DFT results

## Ca₄SbAsO in I4mm, at a temperature of 300 K
r²SCAN results
lattice thermal conductivity within one 100 nm grain (a): 2.8 W/(m K)
lattice thermal conductivity within one 100 nm grain (b): 2.8 W/(m K)
lattice thermal conductivity within one 100 nm grain (c): 1.6 W/(m K)

## YbAl₂S₄ in Cccm, at a temperature of 600 K
r²SCAN results
lattice thermal conductivity within one 100 nm grain (a): 2.7 W/(m K)
lattice thermal conductivity within one 100 nm grain (b): 0.71 W/(m K)
lattice thermal conductivity within one 100 nm grain (c): 0.68 W/(m K)

## MgAsS₃ in C2/m, at a temperature of 600 K
r2SCAN+rVV10 results
lattice thermal conductivity within one 100 nm grain (a): 3.4 W/(m K)
lattice thermal conductivity within one 100 nm grain (b): 3.2 W/(m K)
lattice thermal conductivity within one 100 nm grain (c): 0.92 W/(m K)

## MgGaCrS₄ in Imma, at a temperature of 600 K
r²SCAN results
lattice thermal conductivity within one 100 nm grain (a): 2.2 W/(m K)
lattice thermal conductivity within one 100 nm grain (b): 2.4 W/(m K)
lattice thermal conductivity within one 100 nm grain (c): 2.2 W/(m K)

## Li2BaSiSe4 in I-42m, at 600 K
r2SCAN+rVV10 results
lattice thermal conductivity within one 100 nm grain (a): 1.3 W/(m K)
lattice thermal conductivity within one 100 nm grain (b): 1.3 W/(m K)
lattice thermal conductivity within one 100 nm grain (c): 1.1 W/(m K)

## ordered BaSe₀.₇₅S₀.₂₅ in R3̄m, at a temperature of 600 K
r2SCAN+rVV10 results
lattice thermal conductivity within one 100 nm grain (a): 2.1 W/(m K)
lattice thermal conductivity within one 100 nm grain (b): 2.1 W/(m K)
lattice thermal conductivity within one 100 nm grain (c): 1.9 W/(m K)

## GdGaGe₂O₇ in P2₁/c, at a temperature of 300 K
r²SCAN results
lattice thermal conductivity within one 100 nm grain (a): 2.7 W/(m K)
lattice thermal conductivity within one 100 nm grain (b): 3.5 W/(m K)
lattice thermal conductivity within one 100 nm grain (c): 2.8 W/(m K)

## Ni5(SeO3)4Br2 in P-1, at 600 K
r2SCAN+U results
lattice thermal conductivity within one 100 nm grain (a): 1.5 W/(m K)
lattice thermal conductivity within one 100 nm grain (b): 1.1 W/(m K)
lattice thermal conductivity within one 100 nm grain (c): 0.86 W/(m K)

## PdPS in Pbcn, at 300 K
r2SCAN+rVV10 results
lattice thermal conductivity within one 100 nm grain (a): 1.2 W/(m K)
lattice thermal conductivity within one 100 nm grain (b): 12 W/(m K)
lattice thermal conductivity within one 100 nm grain (c): 15 W/(m K)

## orthorhombic SiP₂ in Pbam, at a temperature of 600 K
r2SCAN+rVV10 results
lattice thermal conductivity within one 100 nm grain (a): 3.6 W/(m K)
lattice thermal conductivity within one 100 nm grain (b): 0.70 W/(m K)
lattice thermal conductivity within one 100 nm grain (c): 24 W/(m K)

## Ba₂Fe(BO₃)₂ in P1̄, at a temperature of 600 K
r2SCAN+U results
lattice thermal conductivity within one 100 nm grain (a): 1.5 W/(m K)
lattice thermal conductivity within one 100 nm grain (b): 1.4 W/(m K)
lattice thermal conductivity within one 100 nm grain (c): 0.95 W/(m K)

## Cu₂CoO₃ in Pmmn, at a temperature of 300 K
r2SCAN+U results
lattice thermal conductivity within one 100 nm grain (a): 13 W/(m K)
lattice thermal conductivity within one 100 nm grain (b): 7.3 W/(m K)
lattice thermal conductivity within one 100 nm grain (c): 4.5 W/(m K)

## Ag2AlCr2S6 in C2/m, at 300 K
r²SCAN results
lattice thermal conductivity within one 100 nm grain (a): 4.5 W/(m K)
lattice thermal conductivity within one 100 nm grain (b): 3.3 W/(m K)
lattice thermal conductivity within one 100 nm grain (c): 4.5 W/(m K)

## Bi₂W₂O₉ in Pbcn, at a temperature of 300 K
r²SCAN results
lattice thermal conductivity within one 100 nm grain (a): 1.1 W/(m K)
lattice thermal conductivity within one 100 nm grain (b): 2.0 W/(m K)
lattice thermal conductivity within one 100 nm grain (c): 2.5 W/(m K)

## CrAsSe₄ in C2/m, at a temperature of 600 K
r2SCAN+rVV10 results
remark: metallic, and in good metals electrons carry most of the heat; the lattice part leaves out scattering by electrons, so may be too high
lattice thermal conductivity within one 100 nm grain (a): 1.1 W/(m K)
lattice thermal conductivity within one 100 nm grain (b): 3.1 W/(m K)
lattice thermal conductivity within one 100 nm grain (c): 3.8 W/(m K)

## GeSb in C2/m, at a temperature of 600 K
r2SCAN+rVV10 results
lattice thermal conductivity within one 100 nm grain (a): 1.1 W/(m K)
lattice thermal conductivity within one 100 nm grain (b): 4.1 W/(m K)
lattice thermal conductivity within one 100 nm grain (c): 1.3 W/(m K)